rev-vdW-DF2 predicts that the reaction MoO2Cl2* + H* -> MoO2Cl* + HCl* on silicon-terminated Mo3Si(110) precovered with 14.8 H/nm² (1.35 nm² cell) (remark: the layer rearranges into a higher form than its reference, and a lower one may exist) has a dTS(Mo-Cl), breaking bond of 3.72 Å, a Cl-H bond length in the transition state (forming bond) of 1.55 Å, a ν‡ (magnitude of the imaginary frequency, fixed slab) of 624 cm^-1, a net adsorbate charge at the transition state from Bader analysis of -2.14 e and a ZPE correction to Ea,fwd of -0.13 eV.
rev-vdW-DF2 predicts that the reaction MoCp2Cl2* + Si* → MoCp2Cl* + SiCl* on Mo(110) precovered with 11.4 Si per nm² (1.75 nm² cell) has a dTS(Mo-Cl), breaking bond of 3.23 Å, a Cl-Si bond length in the transition state (forming bond) of 2.22 Å, a ν‡ (magnitude of the imaginary frequency, fixed slab) of 43 cm^-1, a net adsorbate charge at the transition state from Bader analysis of 0.21 e and a ZPE correction to Ea,fwd of -0.05 eV.